Simulation summary

r2SCANh gives rhombohedral Sb2Se2Te [R3m, No. 160] (-2% uniaxial strain along [0001]) a calculated minimum vertical band gap of 0.632 eV.

In experiments on unstrained SrCl2 (Fm-3m), the band gap is 7.5 eV. evGW0@r2SCAN gives cubic SrCl2 (+2.4% biaxial strain in the (111) plane) a calculated minimum vertical band gap of 8.313 eV.

GW (G₀W₀@HSE06) gives monoclinic Ca2Ta2O7 [C2/m, No. 12] a calculated minimum vertical band gap of 7.287 eV.

HSE06 hybrid DFT predicts that rhombohedral ScGaCO [R-3m, No. 166] has a calculated minimum vertical band gap of 2.253 eV.

HSE06 hybrid DFT predicts that orthorhombic Cd4SnS5 [Imm2, No. 44] has a calculated minimum vertical band gap of 2.163 eV.

evGW0@PBEsol gives bulk Janus 3R-MoSSe (-0.75% biaxial strain in the (0001) plane) a calculated minimum vertical band gap of 2.104 eV.

r2SCAN meta-GGA gives tetragonal NaLi2N [I-4m2, No. 119] a calculated minimum vertical band gap of 0.763 eV.

HLE17 gives MgCa2F6 [P-31m] (+3% uniaxial strain along [0001], other dimensions held) a calculated minimum vertical band gap of 8.903 eV.

In the lab, unstrained PbTe (rocksalt, Fm-3m) shows a smallest direct gap of 0.32 eV (300 K). DSH gives rock-salt PbTe (+2.25% uniaxial strain along [110], other dimensions held) a calculated minimum vertical band gap of 1.017 eV.

r2SCAN0 predicts that tetragonal ordered Mg0.8Zn0.2Se [I-4m2, No. 119] has a calculated minimum vertical band gap of 4.261 eV.

HSE06 hybrid DFT gives tetragonal LiCa2NS [P4/mmm, No. 123] a calculated minimum vertical band gap of 2.101 eV and a median optical transition energy of 6.674 eV.

evGW0@r2SCAN predicts that tetragonal ordered Al2CS0.5Se0.5 [I-4, No. 82] (+3.6% shear strain between [100] and [001]) has a calculated minimum vertical band gap of 2.480 eV.

Experimentally, BaO (NaCl type, Fm-3m) at ambient pressure has a smallest direct gap of 3.98 eV (single crystal, 2 K, direct gap at X point). GLLB-SC gives hexagonal BaO [P6_3/mmc, No. 194] (at 2 GPa) a calculated minimum vertical band gap of 5.100 eV.

evGW@r2SCAN predicts that orthorhombic Rb2TlPO4 [Imm2, No. 44] (on the lattice of K2TlPO4) has a calculated minimum vertical band gap of 6.678 eV.

B1WC gives orthorhombic ordered Ge0.5Si0.5O2 [Cmmm, No. 65] (at 9 GPa) a calculated minimum vertical band gap of 5.358 eV.

LDA (VWN) gives monoclinic ordered Rb0.5Na0.5InBr2 [P2/m, No. 10] (on the lattice of KNaIn2Br4) a calculated minimum vertical band gap of 2.020 eV.